compound; space group; system; theory; remark; surface energy [J/m²]
Nb1 Re1 Si1(101̄1) slab; P6̄2m; -; r2SCAN meta-GGA; -; 2.47
ZrB; R-3m; (0001) surface; r²SCAN+rVV10; -; 1.97
Au2TlBi2; C2/m; (20-1) surface; r²SCAN+rVV10; -; 0.44
double perovskite Ba₂MnMoO₆(331) slab; -; -; r2SCAN meta-GGA; may be polar; 1.02
Ge2 Li2 Pr1(112) slab; I4/mmm; -; r2SCAN meta-GGA; -; 0.94
beta-NaGaO₂(110) slab; -; -; r2SCAN meta-GGA; -; 1.13
Ag1 Al1 Cd1 Te3(010) slab; Cm; -; r²SCAN+rVV10; -; 0.37
Al1 Cu1 P2 S6(0001) slab; R3; -; r2SCAN meta-GGA; -; 0.05
Ni5SiB; P4/nbm; (111) surface, no spin; r2SCAN meta-GGA; -; 2.49
ordered In₂Sn₀.₁₂₅Ge₀.₈₇₅Te₄(100) slab; I4̄; -; r2SCAN meta-GGA; perhaps lowered by a distortion; 0.25
Hf6 O35 Sr24 Te1(011) slab; P1; -; r2SCAN meta-GGA; -; 0.84
Cu2 Ge1 Hg1 Se3 Te1(001) slab; Cm; -; r2SCAN meta-GGA; -; 0.30
SrPd6As4; P-6m2; (11-22) surface; r2SCAN meta-GGA; -; 0.75
thenardite-type Cd₂SiO₄(001) slab; -; -; r2SCAN meta-GGA; -; 0.96
YNi6Ge4; R-3m; (11-26) surface; r2SCAN meta-GGA; -; 1.19
Rb3U4O12; Im-3m; (100) surface; r2SCAN meta-GGA; -; 0.62